DFT results

compound	space group	case	functional	remark	result
sapphire (Al2O3)	-	N_O–Ca_Al center, lowest-energy structure taken separately for each charge	hybrid DFT (HSE06)	not checked against measurements	hydrostatic strain-induced shift in formation energy for charge state q = 0 at ΔV/V = -1.5% 354 meV; hydrostatic strain-induced shift in formation energy for charge state q = 0 at ΔV/V = +1.5% -353 meV; E_form(ε_biax = -2%) − E_form(ε_biax = 0), (001) plane, q = 0 707 meV; E_form(ε_biax = +2%) − E_form(ε_biax = 0), (001) plane, q = 0 -732 meV; strain-induced shift in formation energy for the lowest-energy defect orientation, uniaxial stress along [100], -1% strain, q = 0 72 meV; strain-induced shift in formation energy for the lowest-energy defect orientation, uniaxial stress along [100], +1% strain, q = 0 -202 meV
m-HfO2	-	V_O–S_O center, lowest-energy structure taken separately for each charge	hybrid DFT (HSE06)	the supercell may bias an open shell's anisotropy; not checked against measurements	ΔE^f (q = +1, EF = Ev, hydrostatic, ΔV/V0 = -1.5%) 43 meV; ΔE^f (q = +1, EF = Ev, hydrostatic, ΔV/V0 = +1.5%) -73 meV; E_form(ε_biax = -2%) − E_form(ε_biax = 0), (001) plane, q = +1, EF = EV 350 meV; E_form(ε_biax = +2%) − E_form(ε_biax = 0), (001) plane, q = +1, EF = EV -411 meV; strain-induced shift in formation energy for charge state q = +1 with EF at the valence band maximum, uniaxial stress along [100], ε = -1% 12 meV; strain-induced shift in formation energy for charge state q = +1 with EF at the valence band maximum, uniaxial stress along [100], ε = +1% -24 meV
GaN	-	V_N–Sc_Ga center, lowest-energy structure taken separately for each charge	hybrid DFT (HSE06)	the spin is unsure; not checked against measurements	ΔE^f (q = -1, EF = Ev, hydrostatic, ΔV/V0 = -1.5%) 61 meV; ΔE^f (q = -1, EF = Ev, hydrostatic, ΔV/V0 = +1.5%) -72 meV; E_form(ε_biax = -2%) − E_form(ε_biax = 0), (001) plane, q = -1, EF = EV -12 meV; change in defect formation energy at -1% strain under uniaxial stress along [100] for charge state -1, most favorable orientation, Fermi level at the VBM -50 meV; change in defect formation energy at +1% strain under uniaxial stress along [100] for charge state -1, most favorable orientation, Fermi level at the VBM -79 meV
low quartz (O2Si)	-	V_Si–As_Si center, lowest-energy structure taken separately for each charge	hybrid DFT (HSE06)	the supercell may bias an open shell's anisotropy; depends on the cell's size; not checked against measurements	hydrostatic strain-induced shift in formation energy for charge state q = 0 at ΔV/V = -1.5% -47 meV; hydrostatic strain-induced shift in formation energy for charge state q = 0 at ΔV/V = +1.5% 64 meV; E_form(ε_biax = -2%) − E_form(ε_biax = 0), (001) plane, q = 0 61 meV; strain-induced shift in formation energy for the lowest-energy defect orientation, uniaxial stress along [100], -1% strain, q = 0 -60 meV; strain-induced shift in formation energy for the lowest-energy defect orientation, uniaxial stress along [100], +1% strain, q = 0 -56 meV
cubic O3Y2	Ia-3, no. 206	F_O–Ca_Y center, lowest-energy structure taken separately for each charge	hybrid DFT (HSE06)	not checked against measurements	hydrostatic strain-induced shift in formation energy for charge state q = 0 at ΔV/V = -1.5% 36 meV; hydrostatic strain-induced shift in formation energy for charge state q = 0 at ΔV/V = +1.5% -40 meV; ΔEf at -2% biaxial strain in the (001) plane, lowest-energy defect orientation, q = 0 19 meV; ΔEf at +2% biaxial strain in the (001) plane, lowest-energy defect orientation, q = 0 -86 meV; strain-induced shift in formation energy for the lowest-energy defect orientation, uniaxial stress along [110], -1% strain, q = 0 2 meV; strain-induced shift in formation energy for the lowest-energy defect orientation, uniaxial stress along [110], +1% strain, q = 0 -17 meV
CaF2	Fm-3m	Y on Ca's site next to a vacancy of F, in its lowest form at each charge	hybrid DFT (HSE06)	the supercell may bias an open shell's anisotropy; not checked against measurements	ΔE^f (q = +1, EF = Ev, hydrostatic, ΔV/V0 = -1.5%) 0 meV; ΔE^f (q = +1, EF = Ev, hydrostatic, ΔV/V0 = +1.5%) -1 meV; strain-induced change in formation energy of the defect in charge state +1 with the Fermi level at the valence band maximum, most favourable orientation, (001) biaxial strain of -2% 55 meV; strain-induced change in formation energy of the defect in charge state +1 with the Fermi level at the valence band maximum, most favourable orientation, (001) biaxial strain of +2% 103 meV; change in defect formation energy at -1% strain under uniaxial stress along [110] for charge state +1, most favorable orientation, Fermi level at the VBM 6 meV; change in defect formation energy at +1% strain under uniaxial stress along [110] for charge state +1, most favorable orientation, Fermi level at the VBM 13 meV
4H-SiC	P63mc	Ti on Si's site next to a vacancy of C, in its lowest form at each charge	hybrid DFT (HSE06)	not checked against measurements	ΔE^f (q = +2, EF = Ev, hydrostatic, ΔV/V0 = -1.5%) 27 meV; ΔE^f (q = +2, EF = Ev, hydrostatic, ΔV/V0 = +1.5%) -36 meV; E_form(ε_biax = -2%) − E_form(ε_biax = 0), (001) plane, q = +2, EF = EV 278 meV; E_form(ε_biax = +2%) − E_form(ε_biax = 0), (001) plane, q = +2, EF = EV -58 meV; change in defect formation energy at -1% strain under uniaxial stress along [100] for charge state +2, most favorable orientation, Fermi level at the VBM 119 meV; change in defect formation energy at +1% strain under uniaxial stress along [100] for charge state +2, most favorable orientation, Fermi level at the VBM 11 meV
tetragonal GeO2	-	V_Ge–Sb_Ge center, lowest-energy structure taken separately for each charge	hybrid DFT (HSE06)	not checked against measurements	ΔE^f (q = -3, EF = Ev, hydrostatic, ΔV/V0 = -1.5%) 314 meV; ΔE^f (q = -3, EF = Ev, hydrostatic, ΔV/V0 = +1.5%) -317 meV; E_form(ε_biax = -2%) − E_form(ε_biax = 0), (001) plane, q = -3, EF = EV 741 meV; E_form(ε_biax = +2%) − E_form(ε_biax = 0), (001) plane, q = -3, EF = EV -702 meV; change in defect formation energy at -1% strain under uniaxial stress along [100] for charge state -3, most favorable orientation, Fermi level at the VBM 116 meV; change in defect formation energy at +1% strain under uniaxial stress along [100] for charge state -3, most favorable orientation, Fermi level at the VBM -85 meV
zinc-blende GaAs	F-43m	Rh on Ga's site, in its lowest form at each charge	hybrid DFT (HSE06)	the spin is unsure	hydrostatic strain-induced shift in formation energy for charge state q = 0 at ΔV/V = -1.5% -20 meV; hydrostatic strain-induced shift in formation energy for charge state q = 0 at ΔV/V = +1.5% 20 meV; ΔEf at -2% biaxial strain in the (001) plane, lowest-energy defect orientation, q = 0 -112 meV; ΔEf at +2% biaxial strain in the (001) plane, lowest-energy defect orientation, q = 0 -101 meV; strain-induced shift in formation energy for the lowest-energy defect orientation, uniaxial stress along [110], -1% strain, q = 0 -47 meV; strain-induced shift in formation energy for the lowest-energy defect orientation, uniaxial stress along [110], +1% strain, q = 0 -25 meV
AlN	-	Y_Al–Si_Al center, lowest-energy structure taken separately for each charge	hybrid DFT (HSE06)	not checked against measurements	hydrostatic strain-induced shift in formation energy for charge state q = 0 at ΔV/V = -1.5% 213 meV; hydrostatic strain-induced shift in formation energy for charge state q = 0 at ΔV/V = +1.5% -208 meV; E_form(ε_biax = -2%) − E_form(ε_biax = 0), (001) plane, q = 0 422 meV; strain-induced shift in formation energy for the lowest-energy defect orientation, uniaxial stress along [100], -1% strain, q = 0 49 meV; strain-induced shift in formation energy for the lowest-energy defect orientation, uniaxial stress along [100], +1% strain, q = 0 -102 meV
sinoite (N2OSi2)	-	H_i–Al_Si center, lowest-energy structure taken separately for each charge	hybrid DFT (HSE06)	the pair may not be bound; not checked against measurements	ΔE^f (q = -2, EF = Ev, hydrostatic, ΔV/V0 = -1.5%) 162 meV; ΔE^f (q = -2, EF = Ev, hydrostatic, ΔV/V0 = +1.5%) -165 meV; E_form(ε_biax = -2%) − E_form(ε_biax = 0), (001) plane, q = -2, EF = EV 296 meV; strain-induced shift in formation energy for charge state q = -2 with EF at the valence band maximum, uniaxial stress along [100], ε = -1% 97 meV; strain-induced shift in formation energy for charge state q = -2 with EF at the valence band maximum, uniaxial stress along [100], ε = +1% -104 meV
θ-NTa	-	Ni_Ta	DFT (PBEsol)	a doubtful electronic state; not checked against measurements	formation energy relative to the unstrained crystal at -1.5% hydrostatic volume strain -90 meV; formation energy relative to the unstrained crystal at +1.5% hydrostatic volume strain 78 meV; formation energy relative to the unstrained crystal at -2% biaxial strain in the (001) plane -86 meV; formation energy relative to the unstrained crystal at +2% biaxial strain in the (001) plane -17 meV; ΔE^f (σ ∥ [100], ε = -1%) -7 meV; ΔE^f (σ ∥ [100], ε = +1%) 5 meV
HfO4Zr	Pc, no. 7	V_O–La_Zr center, ordered phase of the alloy, minimum-energy defect configuration at each q	hybrid DFT (HSE06)	not checked against measurements	ΔE^f (q = -1, EF = Ev, hydrostatic, ΔV/V0 = -1.5%) 192 meV; ΔE^f (q = -1, EF = Ev, hydrostatic, ΔV/V0 = +1.5%) -188 meV; E_form(ε_biax = -2%) − E_form(ε_biax = 0), (001) plane, q = -1, EF = EV 312 meV; E_form(ε_biax = +2%) − E_form(ε_biax = 0), (001) plane, q = -1, EF = EV -313 meV; strain-induced shift in formation energy for charge state q = -1 with EF at the valence band maximum, uniaxial stress along [100], ε = -1% 20 meV; strain-induced shift in formation energy for charge state q = -1 with EF at the valence band maximum, uniaxial stress along [100], ε = +1% -23 meV
wurtzite ZnO	P63mc	Al on Zn's site next to Cu on Zn's site, in its lowest form at each charge	hybrid DFT (HSE06)	not checked against measurements	ΔE^f (q = +1, EF = Ev, hydrostatic, ΔV/V0 = -1.5%) -35 meV; ΔE^f (q = +1, EF = Ev, hydrostatic, ΔV/V0 = +1.5%) 32 meV; E_form(ε_biax = -2%) − E_form(ε_biax = 0), (001) plane, q = +1, EF = EV 9 meV; E_form(ε_biax = +2%) − E_form(ε_biax = 0), (001) plane, q = +1, EF = EV -18 meV; change in defect formation energy at -1% strain under uniaxial stress along [100] for charge state +1, most favorable orientation, Fermi level at the VBM 12 meV; change in defect formation energy at +1% strain under uniaxial stress along [100] for charge state +1, most favorable orientation, Fermi level at the VBM 0 meV
bixbyite In2O3	Ia-3	Ga on In's site, in its lowest form at each charge	hybrid DFT (HSE06)	the supercell may bias an open shell's anisotropy; not checked against measurements	ΔE^f (q = +1, EF = Ev, hydrostatic, ΔV/V0 = -1.5%) -105 meV; ΔE^f (q = +1, EF = Ev, hydrostatic, ΔV/V0 = +1.5%) 96 meV; strain-induced change in formation energy of the defect in charge state +1 with the Fermi level at the valence band maximum, most favourable orientation, (001) biaxial strain of -2% -223 meV; strain-induced change in formation energy of the defect in charge state +1 with the Fermi level at the valence band maximum, most favourable orientation, (001) biaxial strain of +2% 83 meV; change in defect formation energy at -1% strain under uniaxial stress along [110] for charge state +1, most favorable orientation, Fermi level at the VBM -43 meV; change in defect formation energy at +1% strain under uniaxial stress along [110] for charge state +1, most favorable orientation, Fermi level at the VBM 9 meV
zincblende SZn	-	Na_Zn–Na_Zn center, lowest-energy structure taken separately for each charge	hybrid DFT (HSE06)	not checked against measurements	hydrostatic strain-induced shift in formation energy for charge state q = 0 at ΔV/V = -1.5% 156 meV; hydrostatic strain-induced shift in formation energy for charge state q = 0 at ΔV/V = +1.5% -168 meV; ΔEf at -2% biaxial strain in the (001) plane, lowest-energy defect orientation, q = 0 -44 meV; ΔEf at +2% biaxial strain in the (001) plane, lowest-energy defect orientation, q = 0 -295 meV; strain-induced shift in formation energy for the lowest-energy defect orientation, uniaxial stress along [110], -1% strain, q = 0 -55 meV; strain-induced shift in formation energy for the lowest-energy defect orientation, uniaxial stress along [110], +1% strain, q = 0 -77 meV
rutile SnO2	P42/mnm	S on O's site, in its lowest form at each charge	hybrid DFT (HSE06)	not checked against measurements	hydrostatic strain-induced shift in formation energy for charge state q = 0 at ΔV/V = -1.5% 253 meV; hydrostatic strain-induced shift in formation energy for charge state q = 0 at ΔV/V = +1.5% -247 meV; E_form(ε_biax = -2%) − E_form(ε_biax = 0), (001) plane, q = 0 421 meV; E_form(ε_biax = +2%) − E_form(ε_biax = 0), (001) plane, q = 0 -397 meV; strain-induced shift in formation energy for the lowest-energy defect orientation, uniaxial stress along [100], -1% strain, q = 0 20 meV; strain-induced shift in formation energy for the lowest-energy defect orientation, uniaxial stress along [100], +1% strain, q = 0 -66 meV
β-Ga2O3	C2/m	Be on Ga's site next to Zn on Ga's site, in its lowest form at each charge	hybrid DFT (HSE06)	not checked against measurements	hydrostatic strain-induced shift in formation energy for charge state q = 0 at ΔV/V = -1.5% 11 meV; hydrostatic strain-induced shift in formation energy for charge state q = 0 at ΔV/V = +1.5% -23 meV; E_form(ε_biax = -2%) − E_form(ε_biax = 0), (001) plane, q = 0 42 meV; E_form(ε_biax = +2%) − E_form(ε_biax = 0), (001) plane, q = 0 -128 meV; change in defect formation energy at -1% strain under uniaxial stress along [100], charge state 0 22 meV; change in defect formation energy at +1% strain under uniaxial stress along [100], charge state 0 -32 meV
InP	-	W_In, lowest-energy structure taken separately for each charge	hybrid DFT (HSE06)	-	ΔE^f (q = +1, EF = Ev, hydrostatic, ΔV/V0 = -1.5%) -48 meV; ΔE^f (q = +1, EF = Ev, hydrostatic, ΔV/V0 = +1.5%) 47 meV; E_form(ε_biax = -2%) − E_form(ε_biax = 0), (001) plane, q = +1, EF = EV 8 meV; E_form(ε_biax = +2%) − E_form(ε_biax = 0), (001) plane, q = +1, EF = EV 181 meV; strain-induced shift in formation energy for charge state q = +1 with EF at the valence band maximum, uniaxial stress along [110], ε = -1% 36 meV; strain-induced shift in formation energy for charge state q = +1 with EF at the valence band maximum, uniaxial stress along [110], ε = +1% 46 meV
diamond (C)	-	Be_C–As_C center, lowest-energy structure taken separately for each charge	hybrid DFT (HSE06)	-	ΔE^f (q = +1, EF = Ev, hydrostatic, ΔV/V0 = -1.5%) 475 meV; ΔE^f (q = +1, EF = Ev, hydrostatic, ΔV/V0 = +1.5%) -469 meV; strain-induced change in formation energy of the defect in charge state +1 with the Fermi level at the valence band maximum, most favourable orientation, (001) biaxial strain of -2% 1224 meV; strain-induced change in formation energy of the defect in charge state +1 with the Fermi level at the valence band maximum, most favourable orientation, (001) biaxial strain of +2% -884 meV; change in defect formation energy at -1% strain under uniaxial stress along [110] for charge state +1, most favorable orientation, Fermi level at the VBM 185 meV; change in defect formation energy at +1% strain under uniaxial stress along [110] for charge state +1, most favorable orientation, Fermi level at the VBM -338 meV